gas-phase oxidative-addition pathway from Ru(CO)$_4$ + CH$_3$OH to RuH(CH$_3$O)(CO)$_4$ / ωB97M-V//ωB97X-D3(BJ) (remark: this method missed its lab check on activation energies) / ΔH‡ (298 K, singlet path, vs. separated reactants): 61.5 kJ mol⁻¹
adsorbate-free Ru(0001), C atom (in C5H5; bonded to H and 2 C, and to 2 Ru of the surface) of the adsorbed product of the step RuCp2 → Ru(C5H5)* + C5H5*, surface coverage 0.99 nm⁻² / PBEsol ΔSCF on r2SCAN+rVV10 geometries (remark: its lab check passed, but had no case like this; the product may have lower forms) / C 1s core-level binding energy relative to E$_F$ (calibrated against one experimental peak): 284.59 eV
surface-hydroxylated m-HfO$_2$(001) (7.6 OH_br/nm²), O atom (in C5H7O2; bonded to C, and to Hf of the surface) of reacted acetylacetone (enol) (split into C5H7O2 (on Hf) and H (on O)), surface coverage 0.95 nm⁻² / HSE06 ΔSCF on r2SCAN+rVV10 geometries (remark: not checked against measurements; other products may be lower) / O 1s core-level shift vs. C-bonded O in gaseous Hacac: -0.83 eV
otherwise H-covered Si(001)-2×1 with rebonded SB steps, reaction Si2Cl6(g) → Si2Cl5* + Cl* (dissociative adsorption) at two neighbouring rebonded atoms at a step's foot (bare Si and bare Si), 4.73 nm² cell / RPBE//r2SCAN+rVV10 (remark: r2SCAN+rVV10 missed its lab check on barriers; a higher saddle may lie on the way; the saddle covers only part of the step) / barrier height referenced to the adsorbed state: 0.62 eV / ΔE‡ measured from the infinitely separated reactants: 0.75 eV / reverse activation barrier E$_a$(rev): 2.38 eV / overall kinetic barrier (largest cumulative energy climb between any state and a later one): 0.75 eV
non-crystalline In–Ga–Zn oxide with [In]:[Ga]:[Zn] = 1:2:1, O atom (bonded to 1 Ga and 2 Zn; to 2 Ga and 1 Zn without the defect; 3.40 Å from the defect) at interstitial H (charge +1; as a hydroxyl; nearest metals Ga at 2.4 Å, Ga at 2.4 Å, Ga at 2.7 Å, Ga at 2.8 Å and Ga at 3.2 Å) / r²SCAN (remark: such values missed their lab check; a learned potential made the glass; includes a lasting rearrangement of the glass) / nuclear quadrupole coupling constant C_Q of ¹⁷O: -3.06 MHz / EFG tensor asymmetry: 0.69
an isolated pair of neutral Al and Mo atoms, lowest electronic state found, head-on collision, by centre-of-mass energy / scalar-relativistic Hartree-Fock (remark: not checked against measurements) / minimum interatomic separation R$_{min}$ in a collision at 1000 eV: 0.512 Å / minimum interatomic separation R$_{min}$ in a collision at 3000 eV: 0.3397 Å
nickel in Fm$\bar{3}$m, cadmium as a solute on the (111) face, unreconstructed (557) slab with close-packed, square-faceted steps and 12.0 Å terraces, Cd incorporated into the step edge on Ni lattice sites at 7.3 Å intervals / GGA-PBEsol / height relative to the unrelaxed step edge: 0.32 Å / Δx from the unrelaxed step edge (+x towards the lower terrace): 0.21 Å / nearest Cd–Ni separation: 2.57 Å
the reaction TaCl3* → TaCl2* + Cl* on N-terminated ε-TaN(10-11) / harmonic transition-state theory on r2SCAN+rVV10//rev-vdW-DF2 (remark: the same calculation in rev-vdW-DF2 missed its lab check on barriers) / decadic logarithm of the forward rate coefficient in s⁻¹ at 200 °C: 9.5 / decadic logarithm of the forward rate coefficient in s⁻¹ at 300 °C: 10.0 / decadic logarithm of the forward rate coefficient in s⁻¹ at 400 °C: 10.3 / log10 of the reverse reaction rate per site in s⁻¹ at unit coverages and 300 °C: 5.3 / log10 of the fraction of gas-phase collisions with the surface that lead to reaction at 300 °C: 0.0